Simulation summary

Compound, Space group, Method, Net moment [μB/atom]
moganite (SiO2), C2/c, GGA-PBEsol, 0.0